| formula | space group | theory | result |
|---|---|---|---|
| Sn3S2Cl2 | C2/m | HSE06 with spin-orbit coupling | signed inversion gap at the HSE06 level (positive if normal, negative if inverted) 1.93 eV; HSE06+SOC band gap 1.34 eV; topological gap (HSE06) 0.00 eV |
| As2Te2S | R-3m | HSE06 with spin-orbit coupling | signed inversion gap at the HSE06 level (positive if normal, negative if inverted) 0.50 eV; HSE06+SOC band gap 0.50 eV; topological gap (HSE06) 0.00 eV |
| Sb4Te3 | R-3m | HSE06 with spin-orbit coupling | signed inversion gap at the HSE06 level (positive if normal, negative if inverted) -1.09 eV |